Simulation summary

Q: What does r2SCAN give for tetragonal Zr4Al2S (I-42d)?
A: The volume is 19.7 Å³/atom.

Q: What does r2SCAN give for the (101) surface of YRh2B2C (I4/mmm)?
A: The specific surface energy is 2.04 J m-2.

Q: What does HSE06 with spin-orbit coupling give for orthorhombic PbBiO2Cl (Cmcm)?
A: The signed inversion gap at the HSE06 level (positive if normal, negative if inverted) is 2.84 eV, the SOC-included electronic gap at the HSE06 level is 2.83 eV and the topological energy gap from the HSE06 hybrid functional is 0.00 eV.

Q: What does r2SCAN+rVV10 give for the (001) facet of monoclinic InSn2S4 (C2/m)?
A: The WF is 5.14 eV.

Q: What does r2SCAN give for orthorhombic NiTi6N4 (Cmcm)?
A: The magnetic moment per atom is 0.00 μB per atom.

Task: estimate the r2SCAN result for triclinic Cs2Li2SiO4 (P-1).
Answer: bulk elastic modulus 44 GPa

Q: What does r2SCAN with the gap of HSE06, with independent particles give for M-terbium tantalate?
A: The Im(ñ) of the film at 193 nm is 0.33 and the film refractive index at 193 nm is 2.87.

Task: estimate the PBEsol result for the (01-12) facet of trigonal HfTaN (P3m1).
Answer: specific surface energy 2.83 J m-2

Task: estimate the r2SCAN+rVV10 result for Pd2Se3 (Pbcn).
Answer: G-modulus 27 GPa and elastic modulus (E) 75 GPa

Q: What does TASK give for orthorhombic rubidium beryllium phosphate (Pna21)?
A: The theoretical Eg^dir − Eg (TASK) is 0.00 eV.

Q: What does r2SCAN give for La2Pt (R-3m)?
A: The volume is 33.6 Å³/atom.

Q: What does DD-r2SCANH with spin-orbit coupling give for cubic ZrPtSn (F-43m)?
A: The difference between the lowest direct and fundamental band gaps (E_dir − Eg) in DD-r2SCANH is 0.97 eV.